Calculated properties

Q: What does RPBE give for Ar at the coincidence interface of Mo(110) with TiN(001) (one solute atom per 0.84 nm², matched at 12:10 surface cells, rotated by 26.2°, TiN strained by -1.9% and -4.1%) (remark: the same calculation in r2SCAN missed its lab check; an idealized interface, with no sites tried inside the TiN; the fracture surfaces are metastable)?
A: The Rice-Wang change in work of separation per solute atom, solute on the TiN fracture surface (negative if embrittling) is -5.13 eV.

Q: What does RPBE give for the C_Si substitutional defect at the coincidence-site-lattice interface of Si-terminated CoSi$_{2}$(111) and Ti(0001) (one impurity atom per 0.86 nm², near-coincidence match of 7:12 surface cells, in-plane rotation 10.9°, misfit accommodated by straining the titanium -2.2% and -2.2%) (remark: the same calculation in r2SCAN missed its lab check; an idealized interface, with no sites tried inside the Ti; the partner has distorted; the fracture surfaces are metastable; the interface was relaxed in a higher electronic state; a lower, rearranged form isn't counted; the conductor would break within itself first)?
A: The change in ideal work of separation per segregant atom, Rice-Wang thermodynamic model, segregant on the Ti fracture surface (negative if embrittling) is -0.04 eV.

Task: estimate the r²SCAN result for Sn substituting for Si at the (113) twin boundary in C54 TiSi2 (one solute atom per 0.72 nm², with a the shortest axis and c the longest) (remark: not checked against measurements; the fracture surfaces are metastable).
Answer: ΔW$_{sep}$ per solute atom (Rice-Wang), solute at the most stable site of either fracture surface, negative for embrittlement -0.65 eV, ΔW$_{sep}$ per unit area with the solute on its preferred fracture surface, at the most stable site -0.15 J m-2 and segregation energy at the free surface for the solute in its preferred site on either fracture surface, zero at a substitutional site in bulk TiSi$_{2}$ (negative = segregates) -1.72 eV

Task: estimate the RPBE result for Cu substituting for Ti at the Σ5 (210)[001] symmetric tilt boundary in rocksalt TiN (area per solute atom of 0.80 nm²) (remark: not checked against measurements).
Answer: Rice-Wang embrittlement energy per solute atom, signed negative for embrittlers and positive for cohesion enhancers, solute not redistributed after cleavage -0.46 eV

Task: estimate the r²SCAN result for interstitial B at the Si-terminated CoSi$_{2}$(111) ∥ N-terminated WC-prototype TaN(0001) coincidence interface (solute coverage 1 atom per 0.86 nm², 7:12 coincidence cell, 10.9° rotation, TaN strained -2.2% and -2.2%) (remark: this method missed its lab check; an idealized interface, with no sites tried inside the TaN; it's nearly two separate defects in one place; a lower structure may exist; the clean interface may be only metastable; on the faces it's nearly two separate defects; the conductor would break within itself first; the fracture surfaces are metastable).
Answer: Rice-Wang change in work of separation per solute atom, solute on the CoSi$_{2}$ fracture surface (negative if embrittling) 0.63 eV and ΔW$_{sep}$/A, solute on the CoSi$_{2}$ fracture surface 0.12 J m-2

Q: What does GGA-PBEsol give for Zn at the coincidence interface of Cu(111) with N-terminated wurtzite AlN(000-1) (one solute atom per 0.72 nm², matched at 13:9 surface cells, rotated by 13.9°, AlN strained by -2.2% and -2.2%) (remark: the same calculation in r2SCAN missed its lab check; an idealized interface, with no sites tried inside the AlN; the cell's two interfaces act on each other across the thin layer; the conductor would break within itself first; the fracture surfaces are metastable)?
A: The change in ideal work of separation per segregant atom, Rice-Wang thermodynamic model, segregant on the Cu fracture surface (negative if embrittling) is 0.13 eV.

Task: estimate the r²SCAN result for hcp Ru (21$\bar{3}$1) twin boundary, F segregant (area per solute atom of 0.93 nm²) (remark: only its sign was checked against measurements; the host has moments that may be an artifact).
Answer: ΔW$_{sep}$ per solute atom (Rice-Wang), solute at the most stable site of either fracture surface, negative for embrittlement -3.45 eV and ΔW$_{sep}$ per unit area with the solute on its preferred fracture surface, at the most stable site -0.59 J m-2

Task: estimate the r²SCAN result for Ta in place of Si at the Σ = 5 (310) symmetric tilt grain boundary (tilt axis [001]) in fluorite CoSi$_{2}$ (area per solute atom of 0.89 nm²) (remark: not checked against measurements; the fracture surfaces are metastable; the host has moments that may be an artifact).
Answer: ΔW$_{sep}$ per solute atom (Rice-Wang), solute at the most stable site of either fracture surface, negative for embrittlement -0.29 eV, ΔW$_{sep}$ per unit area with the solute on its preferred fracture surface, at the most stable site -0.05 J m-2 and segregation energy at the free surface for the solute in its preferred site on either fracture surface, zero at a substitutional site in bulk CoSi$_{2}$ (negative = segregates) -1.59 eV